DFT results

## elemental antimony in Imm2
r2SCAN+rVV10 results
shear modulus of elasticity: 11.8 GPa
tensile modulus: 30.5 GPa
negative ratio of transverse to axial strain: 0.29
density: 5.98 g/cm3
incompressibility K: 23.3 GPa
universal elastic anisotropy index: 1.4
measured: Sb (R-3m): shear modulus 20.4 GPa, Young's modulus 78 GPa (293 K), Poisson's ratio 0.33 (293 K), bulk modulus 38 GPa (adiabatic, ultrasonics); Sb (grey, R-3m): density 6.68 g/cm³ (293 K)

## Ni3Ba2Ge2 in Pmma
r2SCAN meta-GGA results
Ba 5d projected DOS at the Fermi level (states/eV per Ba atom): 0.46
Ni 3d projected DOS at the Fermi level (states/eV per Ni atom): 0.70
Ge 4s projected DOS at the Fermi level (states/eV per Ge atom): 0.020
Ge 4p projected DOS at the Fermi level (states/eV per Ge atom): 0.45

## GaNaRb2Sb2 in Ibam
r2SCAN+rVV10 results
V/N: 34 Å3/atom

## LiSr2CN2I3 in Fd-3m
r2SCAN meta-GGA results
bulk/shear modulus ratio: 2.24
longitudinal sound velocity v_L: 3.63 km/s
shear wave velocity: 1.92 km/s
mean acoustic wave velocity: 2.15 km/s
Debye temperature: 218 K
minimum phonon thermal conductivity: 0.49 W m⁻¹ K⁻¹

## La3MnInS7 in P63
r2SCAN shifted to the HSE06 gap results
RI (long-wavelength limit): 2.46
high-frequency dielectric constant ε_∞: 6.06
real refractive index (589 nm): 2.60
long-wavelength birefringence: 0.013
589 nm birefringence: 0.029
Abbe value: 14

## elemental manganese in Cmcm
r2SCAN meta-GGA results
bare plasma frequency ω_pl: 2.60 eV
v_F,rms: 2.62 ×10⁵ m/s
ρ_0λ product: 21.2 ×10⁻¹⁶ Ω m²
min. plasma freq.: 1.44 eV
ω_p,max: 3.59 eV
electrical resistivity times electron mean free path (ρ·λ) for transport along the best axis: 12.3 ×10⁻¹⁶ Ω m²

## PtRhMg4Si2 in P-6m2
r2SCAN meta-GGA results
remark: metallic, and in good metals electrons carry most of the heat
κ_e (Wiedemann–Franz, 300 K): 91 W m⁻¹ K⁻¹
bulk/shear modulus ratio: 1.50
longitudinal sound velocity v_L: 5.95 km/s
shear wave velocity: 3.53 km/s
mean acoustic wave velocity: 3.91 km/s
Debye temperature: 455 K
minimum phonon thermal conductivity: 1.1 W m⁻¹ K⁻¹

## Sn3Rh9Y3Ge2 in P-62m
r2SCAN meta-GGA results
calculated fundamental gap including spin–orbit effects: 0.00 eV